{"formula": "SrCdNi6O8", "sg": "Pm-3", "xc": "r²SCAN", "ρ [g/cc]": 6.881, "average distance from each atom to its closest neighbor [angstrom]": 1.990, "unit-cell parameter a [angstrom]": 5.475, "mean separation ⟨d⟩ between cadmium and its 8 closest neighbors [angstrom]": 2.325, "mean separation ⟨d⟩ between strontium and its 8 closest neighbors [angstrom]": 2.417}